Simulation summary

Compound & Symmetry & Method & Result \\
\hline
Cs₃AuO & P6₃/mmc & hybrid DFT (HSE06) & theoretical smallest direct band-gap energy E_g,dir 2.46 eV; theoretical band gap in the presence of spin-orbit coupling 2.39 eV \\
Cs₂NiP₂ & Cmcm & hybrid DFT (HSE06) & theoretical smallest direct band-gap energy E_g,dir 1.94 eV \\